Calculated properties

wurtzite GaN (P63mc) was studied in DFT-HSE06, where its calculated lowest direct bandgap equals 3.432 eV. In experiments on GaN (P63mc), the band gap is 3.4 eV (wurtzite, at Γ).
Within DFT-PBEsol, a freestanding sheet of W2Se3S (uniaxial Δa/a_0 = +3%, with a the shortest lattice vector) is found to have a calculated lowest direct bandgap of 1.439 eV.
NbN (I41md, tetragonal) was studied in DFT-PBEsol, where its calculated lowest direct bandgap equals 0.640 eV.
Ga3AlAs3P (Pm, monoclinic) was studied in B3PW91, where its calculated lowest direct bandgap equals 2.083 eV.
Within SCAN, C54 RuAl2 (remark: doubtful: the gap is so narrow that the bands may be crossed or inverted) is found to have a calculated lowest direct bandgap of 1.289 eV.
Sn2Ge2SSe3 (Pm, monoclinic) (-2% equibiaxial strain in (001)) was studied in GW (G₀W₀@PBE), where its calculated lowest direct bandgap equals 0.951 eV.
Within HSE06@PBE, Rh2S3 (R-3c) is found to have a calculated lowest direct bandgap of 1.335 eV. Experimentally, Rh2S3 (orthorhombic, Pbcn) has a band gap of 0.8 eV (thermal gap).
Within DFT-PBEsol, MgBe2Zn3Se6 (P31m, trigonal) is found to have a calculated lowest direct bandgap of 2.190 eV.